Simulation summary

orthorhombic BaAgGa₂Ge (space group Imm2) by r2SCAN => worst-axis ρ0λ 29.9 ×10⁻¹⁶ Ω m²
orthorhombic Y₂Zn₄Al₃ (space group Cmce) by r2SCAN => worst-axis ρ0λ 30.5 ×10⁻¹⁶ Ω m²
orthorhombic Y₅Sn₁₁ (space group Immm) by r2SCAN => worst-axis ρ0λ 48.6 ×10⁻¹⁶ Ω m²
rhombohedral Sc₃WRu₄ (space group R-3m) by r2SCAN => worst-axis ρ0λ 16.9 ×10⁻¹⁶ Ω m²
MnAmO3 (space group Pnma) by r2SCAN+U => worst-axis ρ0λ 505 ×10⁻¹⁶ Ω m², current spin polarisation P -45 %
tetragonal SrIn₅Ga (space group P4/mmm) by r2SCAN => worst-axis ρ0λ 16.2 ×10⁻¹⁶ Ω m²
rhombohedral Ca₂Al₃Sn (space group R-3m) by r2SCAN => worst-axis ρ0λ 15.6 ×10⁻¹⁶ Ω m²
NbW (space group P4/nmm) by r2SCAN => worst-axis ρ0λ 7.84 ×10⁻¹⁶ Ω m²
orthorhombic CaAg₂Bi₂ (space group Cmcm) by r2SCAN+rVV10 => worst-axis ρ0λ 24.0 ×10⁻¹⁶ Ω m²
tetragonal Ni₄Zn₃Sn (space group I4/mmm) by r2SCAN => worst-axis ρ0λ 9.05 ×10⁻¹⁶ Ω m²
monoclinic Sr₃Ag₄In₂ (space group C2/m) by r2SCAN => worst-axis ρ0λ 33.8 ×10⁻¹⁶ Ω m²
tetragonal Ca₂Pt₄Ga₃Al (space group P-4m2) by r2SCAN => worst-axis ρ0λ 26.0 ×10⁻¹⁶ Ω m²
orthorhombic Pr₃Ag₄Sn₄ (space group Immm) by r2SCAN => worst-axis ρ0λ 67.2 ×10⁻¹⁶ Ω m²
Tl3Cu2NiBr9 (space group P-3m1) by r2SCAN+U+rVV10 => worst-axis ρ0λ 67.6 ×10⁻¹⁶ Ω m², current spin polarisation P 93 %
MgFe6Al6 (space group Immm) by r2SCAN => worst-axis ρ0λ 35.8 ×10⁻¹⁶ Ω m²
tetragonal ZnGa₃As₄ (space group I-42m) by r2SCAN => worst-axis ρ0λ 23.8 ×10⁻¹⁶ Ω m²
tetragonal Ba₄Ca₃ (space group I4/mmm) by r2SCAN => worst-axis ρ0λ 66.1 ×10⁻¹⁶ Ω m²
rhombohedral Sc₃Ni₇Ga₂ (space group R-3m) by r2SCAN => worst-axis ρ0λ 20.7 ×10⁻¹⁶ Ω m²
orthorhombic Mg₄AuBi (space group Pmc2₁) by r2SCAN => worst-axis ρ0λ 46.9 ×10⁻¹⁶ Ω m²
monoclinic Pd₂Ag₃ (space group P2₁/m) by r2SCAN => worst-axis ρ0λ 17.4 ×10⁻¹⁶ Ω m²
tetragonal Y₄Ni₃Ru (space group P4/mmm) by r2SCAN => worst-axis ρ0λ 15.2 ×10⁻¹⁶ Ω m²
tetragonal SmTl (space group P4/mmm) by r2SCAN => worst-axis ρ0λ 28.4 ×10⁻¹⁶ Ω m²
orthorhombic BaCa₄ (space group Immm) by r2SCAN => worst-axis ρ0λ 60.1 ×10⁻¹⁶ Ω m², current spin polarisation P 31 %
rhombohedral Mg₂Pd₄InSb (space group R-3m) by r2SCAN => worst-axis ρ0λ 13.0 ×10⁻¹⁶ Ω m²
hexagonal LuCo₃B₂ (space group P6/mmm) by r2SCAN => worst-axis ρ0λ 25.0 ×10⁻¹⁶ Ω m², current spin polarisation P 20 %
tetragonal Ru₂NbIn (space group P4/mmm) by r2SCAN => worst-axis ρ0λ 82.0 ×10⁻¹⁶ Ω m²
orthorhombic CaMg₅Ag₂ (space group Immm) by r2SCAN => worst-axis ρ0λ 13.0 ×10⁻¹⁶ Ω m²
rhombohedral Sc₄Rh₂PdZn (space group R-3m) by r2SCAN => worst-axis ρ0λ 12.1 ×10⁻¹⁶ Ω m²
monoclinic Pd₄Pt₃ (space group C2/m) by r2SCAN => worst-axis ρ0λ 9.79 ×10⁻¹⁶ Ω m²
hexagonal ScCuAl (space group P-62m) by r2SCAN => worst-axis ρ0λ 40.7 ×10⁻¹⁶ Ω m²
trigonal BiPdPtO₆ (space group P-31c) by r2SCAN => worst-axis ρ0λ 47.9 ×10⁻¹⁶ Ω m²
tetragonal TiPd₄ (space group I4/m) by r2SCAN => worst-axis ρ0λ 16.1 ×10⁻¹⁶ Ω m²